DFT results

compound & space group & case & method & remark & result \\
\hline
Fe3Rh2Ir3 (103) surface & P4/mmm & - & DFT (r2SCAN) & - & γ_surf 2.43 J m-2 \\
GeSbSe & Pnna & temperature: 600, bands: hse06, doping: 19 & r2SCAN's bands fitted to HSE06's (with spin-orbit coupling) & - & band gap (+) or band overlap (−) of the band structure used, in HSE06 with SOC 1.70 eV \\
Sr15LaBi12Br4 & I4/mmm & - & r2SCAN+rVV10 & the magnetic order is undecided & maximum atomic magnetic moment μ_max 0.18 μB; net magnetization 0.00 T; modulus of the electron spin polarization P(EF) 0.00 %; energy of the lowest non-ferromagnetic order relative to the ferromagnetic state -6 meV per magnetic atom \\
CrHfSbO6 & P2_1/c & - & r2SCAN+U & - & maximum atomic magnetic moment μ_max 2.40 μB; net magnetization 0.00 T; energy of the lowest non-ferromagnetic order relative to the ferromagnetic state -6 meV per magnetic atom \\
Ba2Ti2NF9 & P-1 & - & r2SCANh & - & high-frequency relative permittivity 2.77; minimum optical phonon frequency at q = 0 -48 cm^-1; maximum phonon frequency ω_max at Γ (with NAC) 1102 cm^-1 \\
Be4V2O9 & P-4 & temperature: 300, grain: 20 & Boltzmann equation in PET-MAD, on a structure that the potential relaxed and DFT didn't & - & orientationally averaged lattice thermal conductivity κ_lat with grain-boundary scattering (d = 20 nm, T = 300 K, ML potential, BTE) 6.06 W m⁻¹ K⁻¹ \\
Zr4C3Cl2 & P-3m1 & - & DFT (r2SCAN) & - & net magnetization 0.00 Bohr magnetons per atom \\
LuMn3B2 (30-31) surface & P6/mmm & - & DFT (r2SCAN) & - & work function Φ 3.81 eV \\